{"formula": "LaBe2Ge2(103) surface", "sg": "No. 139", "xc": "r2SCAN meta-GGA", "r2SCAN molecular adsorption energy of CH4 [eV]": -0.18}
{"formula": "RbHf2SbS6", "sg": "No. 12", "xc": "r2SCAN meta-GGA", "bulk modulus B0 [GPa]": 27}
{"formula": "YSnO2F", "sg": "P4/nmm", "xc": "r2SCAN meta-GGA", "E_f [eV/atom]": -3.05}
{"formula": "Zr2TiNi2", "sg": "Pnnm", "xc": "r2SCAN meta-GGA", "magnetic moment [μB/atom]": 0.00}
{"formula": "Zn2InSbTe2", "sg": "Imm2", "xc": "r2SCAN+rVV10", "V/N [Å3/atom]": 30.4}
{"formula": "Ba4SbI5", "sg": "No. 12", "xc": "HSEsol", "computed Eg^dir [eV]": 1.93, "computed electronic band gap Eg with SOC included [eV]": 1.79, "density [g/cm³]": 4.41, "energy relative to competing phases [meV atom⁻¹]": 21}
{"formula": "Ni4Ga4Si4H", "sg": "No. 160", "case": "spin polarization neglected", "xc": "r2SCAN meta-GGA", "computed band gap Eg [eV]": 0.00}
{"formula": "YCuO3", "sg": "No. 57", "xc": "r2SCAN+U", "E_f [eV/atom]": -2.31}
{"formula": "LiNb8O16", "sg": "No. 2", "xc": "r2SCANh", "magnetic moment [μB/atom]": 0.03}
{"formula": "CuGa2O2(PO4)", "sg": "No. 5", "case": "(201) surface plane", "xc": "r2SCAN meta-GGA", "specific surface energy [J m⁻²]": 0.73}
{"formula": "Hg2(S3)(SO4)", "sg": "No. 2", "xc": "r2SCAN+rVV10", "V/N [Å3/atom]": 17.9}
{"formula": "monoclinic MnSb2S4(001) surface", "sg": "No. 12", "xc": "r2SCAN+rVV10", "specific surface energy [J m⁻²]": 0.20}
{"formula": "Li5Ga2SbSe8", "sg": "P-42m", "case": "(101) surface", "xc": "r2SCAN+rVV10", "specific surface energy [J m⁻²]": 0.68}
{"formula": "niobia", "sg": "No. 59", "xc": "r2SCAN+rVV10", "bulk modulus B0 [GPa]": 168}
{"formula": "BaNi7Co2O18", "sg": "No. 12", "xc": "r2SCAN+U+rVV10", "V/N [Å3/atom]": 13.4}
{"formula": "Ca3CdO4", "sg": "Pm-3m", "case": "(110) surface", "xc": "r2SCAN meta-GGA", "specific surface energy [J m⁻²]": 1.14}